Simulation summary

tetragonal Br2 Cl1 In2 K1 (I4/mmm), neutral bromine vacancy (VBr), 30-atom simulation cell, with respect to the elemental phases | DFT-HSE06 (remark: doubtful: it includes the strain energy of another functional's geometry) | formation enthalpy: 2.97 eV
tetragonal Ag1 Au1 In3 Ni1 (I4/mmm) | DFT-r2SCAN (remark: doubtful: the cell and its end members may not have kept one structure) | E_mix (ref. NiAu4Ag and NiIn4Ag, both P4/mmm): -22.01 meV per atom
tetragonal Cu1 Sc1 Y1 (P4/nmm), neutral copper vacancy (VCu), supercell of 24 atoms | r2SCAN+SOC | near-Fermi-level density of states (DOS, window half-width ≈ 0.4 eV): 1.063 states/eV per atom
monoclinic Mn1 Pd1 Te4(010) surface (C2/m), slab thickness = 8.0 Å | DFT-HSE06 | WF: 4.84 eV